Computed values

Compound & Symmetry & System & Method & Remark & Result \\
\hline
In-Ga-Zn oxide (amorphous, 1:3:2 metal atomic ratio) & - & O atom (neighbours Ga at 1.78 Å (which has 3 O), Zn at 1.96 Å (5 O), Zn at 2.03 Å (4 O); 3.0 Å from the defect) at an O vacancy (charge +1; the missing O was bonded to 1 In and 3 Ga; nearest metals Ga at 1.6 Å, Ga at 1.8 Å, Ga at 2.3 Å, In at 2.4 Å and Ga at 3.2 Å) & LAK on r²SCAN geometries & a learned potential made the glass; this form is never the stable one in HSE06 & net s spin on the atom (in its PAW sphere) 0.004 electrons; net p spin on the atom (in its PAW sphere) 0.097 electrons \\
anatase titanium dioxide & - & P interstitial, using elemental reference phases for the atomic chemical potentials & r²SCAN with HSE06 band edges & a lower state may be missing; an unsure finite-size correction; not checked against measurements & formation energy with Fermi level in mid gap -5.94 eV; most stable charge with Fermi level in mid gap 5 e \\
gas-phase dissociative ionization e⁻ + tBu-dad → (CH3)2CNCHCHNC(CH3)3 + CH3⁺ + 2 e⁻ & - & parent molecule: 1,4-di-tert-butyl-1,4-diazabutadiene & ωB97M-V//ωB97X-D3(BJ) & - & thermochemical threshold energy at 0 K 12.59 eV \\
baddeleyite-type hafnium oxide & - & Rh incorporated on the Hf sublattice, total magnetic moment 2 μB for q = +1 and 1 μB for q = 0 & HISS & the spin is unsure; the carrier changes its orbital on the way; the host also self-traps holes; such barriers missed their lab check, and real ones can be far lower & classical capture barrier from the configuration-coordinate curves (hole capture at charge 0) 0.02 eV; Marcus capture barrier (hole capture at charge 0) 0.01 eV \\
BH3* → BH2* + H* on Ir(111) & - & - & rev-vdW-DF2 & the saddle is mainly another motion than the bond's breaking; further bonds break past the saddle & B-H distance in the transition state (breaking bond) 1.39 Å; magnitude of the transition state's imaginary frequency (rigid slab) 465 cm-1; net Bader charge on the adsorbate in the transition state 0.02 e; zero-point correction to the forward barrier -0.02 eV \\
amorphous silicon nitride with 20 at.% incorporated H (SiN:H, simulated as Si44N62H26) & - & reaction Si-N + CH3OH → Si-OCH3 + H-N of one molecule with one Si-N bond, a single typical 1.76 Å bond between the attacked Si (bound to 4 N) and the leaving N (bound to 3 Si, angles to the bond 120° and 122°) & PBE0-D3(BJ) on r²SCAN+rVV10 geometries & the same calculation in r2SCAN+rVV10 missed its lab check on reaction energies; the glass is a bond-switching model; the attacked bond doesn't fully break; includes a lasting rearrangement of the glass & reaction energy (from the free gas and the empty glass, negative if favourable) 2.15 eV \\
elementary step Rh(cyclo[CH2CHCHCHCHCH])(ads) → Rh(ads) + cyclo[CH2CHCHCHCHCH](ads) on the Rh(211) surface & - & - & optB88-vdW//rev-vdW-DF2 & the same calculation in rev-vdW-DF2 missed its lab check & activation barrier from the adsorbed reactant 0.59 eV \\
bulk Ru & P63/mmc & etch reaction Ru(s) + 5 CO(g) → Ru(CO)5(g) & r²SCAN+rVV10 & - & overall reaction energy per atom removed -3.63 eV \\
BN & F-43m & Be on B's site, charge -1, no free-carrier scattering, 1e20 defects/cm³ & HSE06 (partly with r²SCAN force constants) + T-matrix and Boltzmann transport & the same calculation in r2SCAN missed its lab check on dopants that give free carriers & lattice thermal conductivity at 300 K (with only the defect's mass change) 899 W/(m K) \\
amorphous SiO2 with 4.1 OH per nm² & - & reaction O-H* + HfCl4 → O-HfCl3* + HCl at a full inhibitor layer of tris(dimethylamino)(methyl)silane (bound by SiMe(NMe2)3 + H* → SiC5H15N2* + C2H7N; 1.4 per nm²), 1.45 nm² cell, gas at 10 Pa & transition-state theory on ωB97M-V//r²SCAN+rVV10 & not checked against measurements; one patch of a glass that a learned potential made; the slab has a lower form; with estimated vibrations & log10 of the net rate per site in s⁻¹, ignoring competing reactions (150 °C) 1.7; log10 of the net rate per site in s⁻¹, ignoring competing reactions (250 °C) 1.4; log10 of the net rate per site in s⁻¹, ignoring competing reactions (350 °C) 1.2 \\
silicon adatom on cobalt (0001) & - & - & transition-state theory on r²SCAN+rVV10 with RPBE's prefactor & this method missed its lab check on barriers; only a scale, as the barrier is under 3 kT & rate per path of hopping in the easiest direction (250 °C) 3.4e+11 s⁻¹; rate per path of hopping in the easiest direction (400 °C) 5.5e+11 s⁻¹ \\
substitutional chlorine impurity (Cl_O) in amorphous In-Ga-Zn-O of composition In:Ga:Zn = 2:3:1 & - & charge -1, as a chloride ion, with two electrons trapped near it, with Cl bonded to In at 2.53 Å & DFT (r2SCAN) & a learned potential made the glass; the ion has left its site, so it's more like an interstitial near a neutral vacancy & highest harmonic wavenumber of the defect's atoms, with the host held 234 cm-1; Bader charge of that Cl -0.68 e \\